compound  case  method  remark  doublet–quartet gap, E$_{doublet}$ − E$_{quartet}$ [kJ/mol]
gaseous Co(SiCl3)Cl  -  PBE0-D3(BJ)//ωB97X-D3(BJ)  a ground state's spin is unsure  33.9
gaseous Co(Me-amd)2  Me-amd: N,N'-dimethylacetamidinate  ωB97M-V//ωB97X-D3(BJ)  -  30.2